DFT results

gas-phase reaction [InMe2Cl]2 → 2 InMe2Cl / r2SCAN-D4//PBE0-D3(BJ) / dissociation enthalpy (T = 298 K) 136.4 kJ mol⁻¹